{"compound": "diamond (carbon)", "system": "S substitutional complexed with a S substitutional, charge -1, spin 1/2, about Cs symmetry, nucleus: C with 2 C at 1.48 Å and 2 S at 1.66 to 1.92 Å, 1.66 Å from the atom with the most spin, mean of 2 alike", "method": "HSE06", "isotropic HFCC for ¹³C [MHz]": 22.3, "¹³C anisotropic hyperfine parameter b (A∥ = a + 2b) [MHz]": 11.3, "site spin magnetisation (Voronoi-cell integration) [electrons]": 0.100, "atomic s spin population ρ_s (PAW sphere) [electrons]": 0.005, "l = 1 component of the spin population in the atom's PAW sphere [electrons]": 0.054}
{"compound": "3C-silicon carbide", "system": "B substituting for Si complexed with Al substituting for Si, 3C polytype, charge -1, spin 1/2, about Cs symmetry, nucleus: C with 3 Si at 1.85 to 1.86 Å and 1 Al at 1.96 Å, 3.28 Å from the atom with the most spin, mean of 2 alike", "method": "DD-PBE0 on HSE06 geometries", "isotropic HFCC for ¹³C [MHz]": 4.52, "¹³C anisotropic hyperfine parameter b (A∥ = a + 2b) [MHz]": 3.70, "site spin magnetisation (Voronoi-cell integration) [electrons]": 0.032}